Calculated properties

1. AlSc2Y3N6 (P3m1, no. 156), neutral Sc_Y (site 2 of 3), 36-atom supercell, elemental reference states: MACE-MPA-0 (machine-learned potential) defect formation energy -0.54 eV
2. β-MoSi2 (P6222), neutral H interstitial, 27-atom cell, Si-rich: MACE-MPA-0 (machine-learned potential) defect formation energy 1.24 eV
3. Tl3SbS3 (R3m, no. 160), neutral Sb_S, 28-atom supercell, elemental reference states: PET-OMat-S (machine-learned potential) defect formation energy 1.72 eV
4. GaInS2, neutral Ga_In in a sheet, 36-atom supercell, elemental reference states: MACE-MPA-0 (machine-learned potential) defect formation energy -0.39 eV
5. TiZrN2 (R-3m, no. 166), neutral Zr_Ti, 28-atom supercell, elemental reference states: r2SCAN defect formation energy 0.09 eV
6. Ga2Ca (P6_3/mmc, no. 194), neutral v_Ga, 24-atom cell, Ga-rich growth conditions: PBE+D3(BJ) (remark: doubtful: it includes the strain energy of another functional's geometry) defect formation energy 1.89 eV
7. GeSb2S4 (R3m), neutral Sb vacancy (site 2 of 2), 28-atom cell, from the pure elements: LDA (remark: doubtful: it includes the strain energy of another functional's geometry) defect formation energy 1.17 eV
8. GeSi3 (Amm2, no. 38), neutral v_Si (next to 4 Si), +0.75% biaxial (11-20) strain, 32-atom supercell, Ge-rich conditions: LDA (remark: doubtful: it includes the strain energy of another functional's geometry) defect formation energy 3.45 eV